Simulation summary

Crystal & Space group & Theory & Result \\
\hline
AsCuSe$_{2}$ & Cm, #8 & r²SCAN+rVV10 & normalized first moment of the occupied Se 4p projected density of states about E$_{F}$ -3.50 eV \\
Sr2Au9Bi & R-3m & r2SCAN meta-GGA & unscreened Drude plasma energy 3.74 eV; lowest principal unscreened plasma frequency 3.28 eV; localized surface plasmon resonance quality factor −ε$_{1}$/ε$_{2}$ at 633 nm 0.45; percentage of solar radiation absorbed by an opaque slab 38 %; T$_{vis}$ of a 10 nm film 27 %; spectral width of the hyperbolic regime 0.00 eV \\
Ag$_{2}$Cs$_{3}$F$_{9}$Y & P$\bar{3}$m1, #164 & r2SCAN meta-GGA & J$_{s}$ 0.041 T; electron spin polarisation at ε$_{F}$ -100 % \\
Ce3PdIn11 & P4/mmm & r2SCAN meta-GGA & maximum spin moment within an atomic sphere 0.98 μB \\
La2Au3GaGe4 & P-4m2 & r2SCAN meta-GGA & reflectance at 450 nm 57 %; reflectance at 550 nm 57 %; reflectance at 633 nm 58 %; reflectance at 650 nm 58 % \\
Ba$_{2}$O$_{6}$PuRb$_{3}$ & C2/m, #12 & r2SCAN meta-GGA & Pu–O nearest-neighbor distance 2.18 Å; Ba–O nearest-neighbor distance 2.69 Å; Rb–O nearest-neighbor distance 2.85 Å \\
CsBiCr2O8 & P-3 & r²SCAN + spin-orbit coupling & spin splitting of the valence band 0.00 meV; spin-splitting parameter α of the valence band 0.00 eV Å; spin-splitting energy ΔE (CB) 0.00 meV; conduction-band spin-splitting coefficient α 0.00 eV Å \\
InSSc$_{3}$ & Pm$\bar{3}$m, #221 & r2SCAN meta-GGA & interband part of Im ε(ω) at a photon energy of 3 eV 10; interband part of Im ε(ω) at a photon energy of 5 eV 7.2 \\
MgZn$_{17}$Zr & R3m, #160 & r2SCAN meta-GGA & L* (CIELAB colour) 85; a* value 0.00; colour coordinate b* -3; CIELAB chroma C* 3 \\
Au$_{9}$LaPd$_{3}$ & C2/m, #12 & r2SCAN meta-GGA & interband part of Im ε(ω) at a photon energy of 3 eV 12; interband part of Im ε(ω) at a photon energy of 5 eV 5.6 \\
AuBi$_{4}$Pd & I4/mcm, #140 & r²SCAN+rVV10 & modulus of the bismuth nuclear quadrupole coupling e²Qq/h 119 MHz; Bi NQR frequency ν$_{NQR}$ (highest line) 18.7 MHz \\
TiV2Se4 & Fdd2 & r2SCAN meta-GGA & maximum spin moment within an atomic sphere 2.18 μB; average spin splitting in the highest 1 eV of occupied states 0.041 eV; mean spin-splitting energy over the first 1 eV of the unoccupied bands 0.045 eV; energy of the lowest competing magnetic order relative to the lowest altermagnetic order -1.9 meV per magnetic atom \\